Crystal; Symmetry; Functional; Average nearest-neighbor distance at the 4-coordinate Te site [Å]
ordered Mg0.4Cd0.4Zn0.2Te; Cm; PBEsol; 2.768
InBiTe2; C2/c; r2SCAN; 2.983
Ag2CdGeTe3Se; Cm; r2SCAN; 2.757
ordered AgAl0.25Ga0.75Te2; C2; HSE06; 2.719